At the r2SCAN+rVV10 level, a (0001) slab of Li2ZnS2 [No. 156] shows a surface energy of 0.4 J/m².
According to r2SCAN+rVV10, VBO4 [No. 82] has a volume of 13 Å³ per atom.